Ge8S3Se4Te (Cm), Cu substituting for Ge (site 5 of 8), 1 in 24 by GGA-PBEsol -> a 6.710 Å, unit-cell edge length b 3.864 Å, cell length c 26.28 Å, doped-site bond distance d_avg, averaged over the 3 nearest neighbours 2.269 Å, per-atom volume change ΔV/V0 -0.777 %
Hf₂B₃ (Cmcm) by optPBE-vdW -> DOS near EF (about ±0.2 eV) 0.321 states/eV per atom